At the r2SCAN level, Sc3Co4P4 (space group Immm) shows a density of 5.72 g/cm3, an E_hull (compound itself excluded from the hull) of 34 meV per atom, an energy of cohesion of 5.10 eV/atom and a density of states at the Fermi level of 0.36 per eV per atom.